With DFT-PBEsol, we obtain for Cu2CdTiSe4 (Amm2) a volume of 22.9 Å³/atom.
Calculations on Ru₃NiAl₄ (Cmmm, #65) with SCAN yield a density of states within about 0.2 eV of the Fermi level of 0.482 states/eV per atom.